Calculated properties

Task: estimate the PBEsol on HSE06 geometries result for the (H_i–As_Si) defect complex in quartz (O2Si) (space group P3221, No. 154) (charge +1, spin 1/2, about C1 symmetry, nucleus: As with 4 O at 1.71 to 2.20 Å, part of the defect and with the most spin) (remark: this charge is never the stable one; the isotropic part lacks core polarization; in a test radical the isotropic part was over 25% off the all-electron value).
Answer: A_iso(⁷⁵As) 3823 MHz and axial hyperfine interaction parameter b for ⁷⁵As (where A∥ = a + 2b) 88.7 MHz